Computed values

When a surface W atom (bonded to O and 10 W, and to N of the adsorbate; 1.1 Å below the adsorbate-free surface's top heavy atom) beside the adsorbed product of the step NH3 → NH2* + H* (NH3 dissociates at a bond to H) on (110) surface of tungsten with a 2×1 superstructure of oxygen in threefold hollows at half-monolayer coverage (coverage 0.88 per nm²) is calculated with r2SCAN on r2SCAN+rVV10 geometries (remark: the product may have lower forms), the ground-state Bader charge of W is 0.73 e and the Bader charge on W in the core-hole state, including the charge of the hole is 0.19 e.